With r2SCAN, we obtain for SnFeMn (space group Pnma, #62) (-2.4% biaxial strain in the (001) plane) a DOS near E_F (about ±0.4 eV) of 0.567 states/eV per atom, a spin polarization near the Fermi level of -30.40 % and a highest spin moment of any atom of 3.250 μ_B.